Pt2YGdSb2 (R3m, #160) by PET-OMat-S (machine-learned potential) => average volume per atom 24 Å3/atom
OsPAs (Pmn21, #31), external pressure of 2 GPa by MACE-MPA-0 (machine-learned potential) => average volume per atom 16 Å3/atom